DFT results

When Sr<sub>3</sub>Ni<sub>2</sub>O<sub>5</sub> (Immm) is calculated with HSE06, the theoretical lowest direct bandgap is 2.34 eV, the bandgap calculated with spin–orbit coupling (SOC) is 2.34 eV and the theoretical min. direct gap (incl. SOC) is 2.35 eV.
When Li<sub>2</sub>NpSe<sub>3</sub> (Cmmm) is calculated with HSE06, the theoretical lowest direct bandgap is 1.79 eV.
We ran HSE06 on CsLiSbCl<sub>6</sub> (P312) and found that its theoretical lowest direct bandgap is 1.01 eV and its bandgap calculated with spin–orbit coupling (SOC) is 0.91 eV.
We ran HSE06 on Cs<sub>2</sub>(NH<sub>3</sub>)H<sub>2</sub> (Cm) and found that its theoretical lowest direct bandgap is 3.98 eV and its bandgap calculated with spin–orbit coupling (SOC) is 3.91 eV.